HSE03 run on MgZnO2 in Cm, (010) surface, 8.1 Å film finished: conduction band minimum below the vacuum level = 3.04 eV
PW91 run on zirconium(IV) selenide, nanosheet finished: conduction band minimum below the vacuum level = 5.14 eV
PBE run on TiSnS4 in Imma, (110)-oriented surface, d_slab = 7.6 Å finished: conduction band minimum below the vacuum level = 5.57 eV
PBE run on ZrTi3O8 in Cmmm, (100)-oriented surface, d_slab = 9.7 Å finished: conduction band minimum below the vacuum level = 5.63 eV